DFT results

Compound & Case & Method & Remark & Result \\
\hline
clean NiSi(010) (Pnma setting, b the shortest axis) & surface Ni atom (bonded to 6 Si, and to Zn of the adsorbate; 1.3 Å below the adsorbate-free surface's top heavy atom) beside reacted ZnMe2 (split into CH3Zn (on Ni and Si) and CH3 (on Si)), adsorbed at a surface density of 0.89 × 10¹⁴ per cm² & r2SCAN ΔSCF on r2SCAN+rVV10 geometries & its lab check passed, but had no case like this; the thin slab distorts; the surface is metastable, as it has a lower form; its calibration, in a metal, may not carry over; other products may be lower & core-level Ni 2p3/2 binding energy (from the Fermi level, calibrated to one measured line) 853.29 eV \\
clean NiAl(110) & surface Ni atom (bonded to 6 Al and 4 Ni, and to Br of the adsorbate; 0.1 Å below the adsorbate-free surface's top heavy atom; one of 4 alike) beside reacted Br2 (split into 2 × Br (on Al and Ni)), adsorbed at a surface density of 1.08 × 10¹⁴ per cm² & r2SCAN ΔSCF on r2SCAN+rVV10 geometries & its lab check passed, but had no case like this; other products may be lower & core-level Ni 2p3/2 binding energy (from the Fermi level, calibrated to one measured line) 852.53 eV; core-level Ni 2p3/2 binding-energy shift (relative to the substrate's own line) -0.34 eV; initial-state part of the Ni 2p3/2 shift (relative to the substrate's own line) -0.30 eV; final-state (screening) part of the Ni 2p3/2 shift (relative to the substrate's own line) -0.04 eV \\